First-principles data

r2SCAN-D4/SMD//B3LYP-D4 with no outer waters predicts that the aqueous conversion of [FeF(OH)(H2O)4] (octahedral, quintet) to [FeF(OH)(H2O)2] (tetrahedral, quintet) (water gained or lost referenced to the liquid) (remark: not checked against measurements) has a standard free energy change ΔG° at 25 °C of -0.8 kJ/mol.

r2SCAN-D4/SMD//B3LYP-D4 with no outer waters gives the aqueous conversion of [Hg(CH3N5)(OH)(H2O)2]⁺ (distorted seesaw, singlet, ligand bound by 1 ring N, protonated at ring N) to [Hg(CH3N5)(OH)(H2O)]⁺ (T-shaped, singlet, ligand bound by 1 ring N, protonated at ring N) (balanced by liquid water; ligand, in any protonation state: 5-aminotetrazolate) (remark: not checked against measurements) a standard free energy change ΔG° at 25 °C of -4.3 kJ/mol.

LC-ωPBE-D3(BJ)/SMD//B3LYP-D4 with no outer waters gives the aqueous conversion of [Ni(C2H3O2)(OH)(H2O)4] (octahedral, triplet, ligand bound by 1 carboxyl O) to [Ni(C2H3O2)(OH)(H2O)3] (octahedral, triplet, ligand bound by 2 carboxyl O) (balanced by liquid water; ligand, in any protonation state: acetate) (remark: not checked against measurements) a standard free energy change ΔG° at 25 °C of -7.3 kJ/mol.

ωB97M-V/SMD//B3LYP-D4 with no outer waters gives the aqueous conversion of [Al(C2H5O7P2)(OH)(H2O)3]⁻ (octahedral, singlet, ligand bound by 2 phosphoryl O, protonated at alcohol O and phosphoryl O) to [Al(C2H6O7P2)(OH)2(H2O)2]⁻ (octahedral, singlet, ligand bound by 2 phosphoryl O, protonated at alcohol O and phosphoryl O ×2) (balanced by liquid water; ligand, in any protonation state: 1-hydroxyethane-1,1-diphosphonate) (remark: not checked against measurements) a standard free energy change ΔG° at 25 °C of 2.8 kJ/mol.

ωB97M-V/SMD//B3LYP-D4 with no outer waters predicts that the aqueous conversion of [Pd(NH2OH)(OH)(H2O)2]⁺ (square planar, singlet, ligand bound by 1 amine N, protonated at O on N) to [Pd(NH2O)(H2O)2]⁺ (square planar, singlet, ligand bound by 1 O on N and 1 amine N) (balanced by liquid water; ligand, in any protonation state: hydroxylamine) (remark: not checked against measurements) has a standard free energy change ΔG° at 25 °C of 2.2 kJ/mol.

ωB97M-V/SMD//B3LYP-D4 with no outer waters predicts that the aqueous conversion of [CuF(H2O)5]⁺ (octahedral, doublet) to [CuF(H2O)4]⁺ (square pyramidal, doublet) (water gained or lost referenced to the liquid) (remark: not checked against measurements) has a standard free energy change ΔG° at 25 °C of 1.8 kJ/mol.

r2SCAN-D4/SMD//B3LYP-D4 with no outer waters gives the aqueous conversion of [Zn(H3SiO4)(H2O)5]⁺ (octahedral, singlet, ligand bound by 1 O, protonated at O ×3) to [Zn(H3SiO4)(H2O)4]⁺ (trigonal bipyramidal, singlet, ligand bound by 1 O, protonated at O ×3) (balanced by liquid water; ligand, in any protonation state: silicate) (remark: not checked against measurements) a standard free energy change ΔG° at 25 °C of 9.5 kJ/mol.

LC-ωPBE-D3(BJ)/SMD//B3LYP-D4 with no outer waters predicts that the aqueous conversion of [RuF2(OH)4]²⁻ (octahedral, triplet) to [RuF2(OH)4]²⁻ (octahedral, singlet) (remark: not checked against measurements) has a standard free energy change ΔG° at 25 °C of 81.3 kJ/mol.

PBE0-D3(BJ)/SMD//B3LYP-D4 with no outer waters predicts that the aqueous conversion of [Ba(C2O4)(H2O)8] (tricapped trigonal prismatic, singlet, ligand bound by 1 carboxyl O) to [Ba(C2O4)(H2O)5] (capped trigonal prismatic, singlet, ligand bound by 2 carboxyl O) (balanced by liquid water; ligand, in any protonation state: oxalate) (remark: not checked against measurements) has a standard free energy change ΔG° at 25 °C of -16.5 kJ/mol.

ωB97M-V/SMD//B3LYP-D4 with 12 explicit outer waters and a learned potential's vibrations predicts that the aqueous conversion of [TeO2(OH)(H2O)]⁻ (seesaw, singlet) to [TeO(OH)3]⁻ (seesaw, singlet) (water gained or lost referenced to the liquid) (remark: not checked against measurements; unsure by about 10 kJ/mol) has a standard free energy change ΔG° at 25 °C of 6.0 kJ/mol.

ωB97M-V/SMD//B3LYP-D4 with no outer waters predicts that the aqueous conversion of [SbCl3(H2O)] (seesaw, singlet) to [SbCl3(H2O)2] (square pyramidal, singlet) (water gained or lost referenced to the liquid) (remark: not checked against measurements) has a standard free energy change ΔG° at 25 °C of 8.5 kJ/mol.

ωB97M-V/SMD//B3LYP-D4 with no outer waters predicts that the aqueous conversion of [Fe(C2H8N2)(OH)(H2O)3]²⁺ (octahedral, sextet, ligand bound by 2 amine N) to [Fe(C2H8N2)(OH)(H2O)2]²⁺ (trigonal bipyramidal, sextet, ligand bound by 2 amine N) (balanced by liquid water; ligand, in any protonation state: ethylenediamine) (remark: not checked against measurements) has a standard free energy change ΔG° at 25 °C of 21.9 kJ/mol.

r2SCAN-D4/SMD//B3LYP-D4 with no outer waters predicts that the aqueous conversion of [La(C2H6O7P2)(H2O)6]⁺ (square antiprismatic, singlet, ligand bound by 2 phosphoryl O, protonated at alcohol O and phosphoryl O ×2) to [La(C2H6O7P2)(H2O)5]⁺ (dodecahedral, singlet, ligand bound by 1 alcohol OH and 2 phosphoryl O, protonated at coordinated alcohol O and phosphoryl O ×2) (balanced by liquid water; ligand, in any protonation state: 1-hydroxyethane-1,1-diphosphonate) (remark: not checked against measurements) has a standard free energy change ΔG° at 25 °C of 9.8 kJ/mol.

LC-ωPBE-D3(BJ)/SMD//B3LYP-D4 with no outer waters gives the aqueous conversion of [Ni(HO2)(OH)(H2O)4] (octahedral, triplet, ligand bound by 1 O, protonated at O) to [Ni(HO2)(OH)(H2O)3] (square pyramidal, triplet, ligand bound by 1 O, protonated at O) (balanced by liquid water; ligand, in any protonation state: peroxide) (remark: not checked against measurements) a standard free energy change ΔG° at 25 °C of 10.6 kJ/mol.

LC-ωPBE-D3(BJ)/SMD//B3LYP-D4 with no outer waters gives the aqueous conversion of [Co(H3SiO4)2(H2O)4] (octahedral, quartet, ligand bound by 2 O, protonated at O ×6) to [Co(H3SiO4)2(H2O)2] (tetrahedral, quartet, ligand bound by 2 O, protonated at O ×6) (balanced by liquid water; ligand, in any protonation state: silicate) (remark: not checked against measurements) a standard free energy change ΔG° at 25 °C of -7.1 kJ/mol.

LC-ωPBE-D3(BJ)/SMD//B3LYP-D4 with no outer waters gives the aqueous conversion of [Ga(C2HO4)(H2O)5]²⁺ (octahedral, singlet, ligand bound by 1 carboxyl O, protonated at carboxyl O) to [Ga(C2HO4)(H2O)4]²⁺ (octahedral, singlet, ligand bound by 2 carboxyl O, protonated at carboxyl O) (balanced by liquid water; ligand, in any protonation state: oxalate) (remark: not checked against measurements) a standard free energy change ΔG° at 25 °C of -3.3 kJ/mol.